According to r²SCAN, nickel at the aluminum position in tetragonal AlWTi₂ [P4/mmm] (site fraction 1/8) has a unit-cell parameter a of 3.233 Å, a c-axis length of 6.105 Å, an average distance from the impurity site to the 14 nearest atoms of 2.934 Å and a change in average atomic volume of -0.930 %.

At the r²SCAN level, mercury at the cadmium position (next to 3 S and 1 Te) in trigonal Cd₂MgSTe₂ [P3m1] (site fraction 1/8) shows a unit-cell parameter a of 4.457 Å, a c-axis length of 10.93 Å, an average distance from the impurity site to the 4 nearest atoms of 2.727 Å and a change in average atomic volume of 0.234 %.

At the r²SCAN level, Ag substituting for Zn (site 3 of 3) in alpha-Zn3P2 [P42/nmc] (1 in 24) shows a unit-cell parameter a of 8.024 Å, a c-axis length of 11.39 Å, an average distance from the impurity site to the 3 nearest atoms of 2.488 Å and a change in average atomic volume of 0.284 %.

At the PBEsol level, arsenic at the manganese position in cubic AlMn [Pm3̄m] (site fraction 1/16) shows a unit-cell parameter a of 2.932 Å, an average distance from the impurity site to the 8 nearest atoms of 2.583 Å and a change in average atomic volume of 1.930 %.

According to r²SCAN, Bi substituting for Nb (site 2 of 2) in Ca2Nb3O8 [C2/m] (1 in 6) has a unit-cell parameter a of 11.46 Å, a b-axis lattice constant of 6.465 Å, a c-axis length of 5.223 Å, an average distance from the impurity site to the 6 nearest atoms of 2.309 Å and a change in average atomic volume of 4.761 %.

At the PBEsol level, orthorhombic Sn₃Au₄Ba₂Sb [C222] shows a unit-cell parameter a of 6.792 Å, a b-axis lattice constant of 6.814 Å and a c-axis length of 11.11 Å.

At the r²SCAN level, MgBeSi2P4 [I-4] shows a unit-cell parameter a of 5.365 Å and a c-axis length of 10.41 Å.

At the r²SCAN level, hexagonal AlCrTi₄C₂ [P6̄m2] shows a unit-cell parameter a of 3.027 Å and a c-axis length of 13.78 Å.

At the r²SCAN level, monoclinic ordered InP₀.₁₂₅As₀.₇₅Sb₀.₁₂₅ [Cm] shows a unit-cell parameter a of 29.46 Å, a b-axis lattice constant of 4.333 Å and a c-axis length of 7.501 Å.

According to r²SCAN, selenium at the phosphorus position in monoclinic ordered MgSiP₀.₅As₁.₅ [C2] (site fraction 1/4) has a unit-cell parameter a of 12.28 Å, a b-axis lattice constant of 5.835 Å, a c-axis length of 5.886 Å, an average distance from the impurity site to the 4 nearest atoms of 2.568 Å and a change in average atomic volume of 1.165 %.

At the r²SCAN level, cobalt at the aluminum position in B20 AlPd (site fraction 1/16) shows a unit-cell parameter a of 4.862 Å, an average distance from the impurity site to the 7 nearest atoms of 2.640 Å and a change in average atomic volume of -0.173 %.

At the r²SCAN level, monoclinic NbCaSi₂O₇ [C2] shows a unit-cell parameter a of 6.797 Å, a b-axis lattice constant of 8.607 Å and a c-axis length of 4.631 Å.